{"compound": "PtNd2BaO5(001) slab", "space_group": "No. 127", "system": "a half-occupied layer of O termination above BaPt, from the bulk band edges", "method": "r2SCAN", "remark": "4f levels left out", "electron affinity χ [eV]": 1.79}
{"compound": "B4 MgSe", "system": "F-for-Se substitution (F_Se)", "method": "r²SCAN+rVV10 with HSE06 band edges", "full width at half maximum of the emission band at 300 K for hole capture at charge 0 [eV]": 0.54}
{"compound": "NiYB4(111) slab", "space_group": "No. 139", "system": "3 B termination above 4 B", "method": "r2SCAN", "scalar surface stress ½ Tr f (positive if tensile) [N/m]": 1.4}
{"compound": "rhombohedral LaAlO3", "space_group": "R-3c", "system": "interstitial Al, in the growth that favours it most", "method": "r²SCAN with HSE06 band edges", "remark": "further charges may be stable", "defect formation energy of the +3 charge state for EF at the valence band edge [eV]": -4.07}
{"compound": "Sr3GeO5", "space_group": "No. 130", "system": "Sb-for-Ge substitution (Sb_Ge)", "method": "DD-RSH-CAM", "trap level Et − Ev (+/-) [eV]": 3.93, "trap depth Ec − Et (+/-) [eV]": 2.38}
{"compound": "SrSi7N10(010) slab", "space_group": "No. 7", "system": "N termination above Sr, 2 Si and 2 N, from the bulk band edges", "method": "HSE06", "electron affinity χ [eV]": 0.62}
{"compound": "ReRbH2Cl8", "space_group": "No. 2", "method": "r²SCAN+rVV10", "magnetic moment at the Re site [Bohr magnetons]": 1.21}
{"compound": "Be2PN3", "space_group": "No. 36", "system": "Li-for-Be substitution (Li_Be), growth conditions giving the lowest defect formation energy", "method": "r²SCAN with HSE06 band edges", "remark": "further charges may be stable", "midgap formation energy [eV]": 0.71}